Calculated properties

We ran ωB97M-V/SMD//B3LYP-D4 with 12 explicit outer waters on the aqueous [WF(OH)₃(H₂O)₂] complex (octahedral, triplet) and found that its combined IAO charge of all outer-sphere H2O molecules is 0.10 e.

When [Cu(C₃H₄N₂)₃]⁺(aq) (trigonal planar, singlet, ligand bound by 3 ring N, protonated at ring N ×3; ligand, in any protonation state: imidazole) is calculated with ωB97M-V/SMD//B3LYP-D4 with 12 explicit outer waters, the combined IAO charge of all outer-sphere H2O molecules is 0.14 e.

When [Au(C₂H₂N₃)₂]⁻ dissolved in water (linear, singlet, ligand bound by 2 ring N; ligand, in any protonation state: 1,2,4-triazole) is calculated with ωB97M-V/SMD//B3LYP-D4 with 12 explicit outer waters, the combined IAO charge of all outer-sphere H2O molecules is -0.45 e.